Simulation summary

Compound & Space group & System & Theory & Remark & Result \\
\hline
orthorhombic Ti$_2$KF$_7$ & Cmmm, no. 65 & - & r2SCAN & - & density of states within about 0.4 eV of the Fermi level 0.259 states/eV per atom; spin polarisation near the Fermi level 99.80 %; largest spin moment on one atom 0.803 μB \\
wadsleyite (Mg$_2$SiO$_4$) & - & substitutional Se on the Si site, 1 of 4 replaced & HSE06 & - & lattice constant a 5.675 Å; lattice constant b 12.00 Å; lattice constant c 8.203 Å; mean distance from the doped site to its 4 nearest neighbours 1.888 Å; change in volume per atom 4.015 % \\
(010)-oriented monoclinic ordered In$_{0.6}$Al$_{0.4}$P surface & C2/m & 5.6-Å-thick slab & PET-MAD-S 1.6 (machine-learned potential) & - & surface energy 0.61 J/m² \\
Sr2AuIn6 & P-3m1 & Sn substituting for In, 1 in 36 & PBEsol & - & density of states within about 0.4 eV of the Fermi level 0.497 states/eV per atom \\
tetragonal Rb$_5$NaO$_2$Te & P4/mmm & neutral missing Na atom, 36-atom cell, μ$_i$ = μ$_i$(pure element) & r2SCAN & - & formation energy 2.34 eV \\
(11$\bar{2}$0)-oriented rhombohedral NaAcTe$_2$ surface & R$\bar{3}$m & 4.7-Å-thick slab & N12-SX & - & electron affinity 2.07 eV \\
trigonal WMo$_5$N$_3$ & P3m1 & neutral Mo on the W site, 36-atom cell, μ$_i$ = μ$_i$(pure element) & BEEF-vdW & doubtful: it includes the strain energy of another functional's geometry & formation energy -0.26 eV \\
hexagonal Pt$_2$Ni$_{12}$Si$_7$ & P$\bar{6}$ & - & r²SCAN+rVV10+SOC & - & density of states within about 0.4 eV of the Fermi level 0.413 states/eV per atom \\
(010)-oriented triclinic ordered Cd$_{0.6}$Hg$_{0.4}$S$_{0.2}$Te$_{0.8}$ surface & P1 & 6.7-Å-thick slab & vdW-DF2 & - & ionization energy 5.48 eV \\
(110)-oriented tetragonal HfTiNbPd surface & P4mm & 4.6-Å-thick slab & r2SCAN & - & density of states within about 0.2 eV of the Fermi level 1.168 states/eV per atom \\
SrScAgSeTe2 & Cmcm & neutral O interstitial, 36-atom cell, from the pure elements & SCAN+rVV10 & doubtful: it includes the strain energy of another functional's geometry & formation energy -2.05 eV \\
Ti2InS & R-3m & - & PBEsol & - & elastic constant C33 177.6 GPa; elastic constant C44 61.31 GPa; Poisson's ratio (Hill average) 0.281 \\